At the HSE06 hybrid DFT level, the tetragonal Pt₅PdCu₄ (101) surface (No. 123) (10.8-Å-thick slab) shows a computed energy gap of 0.00 eV.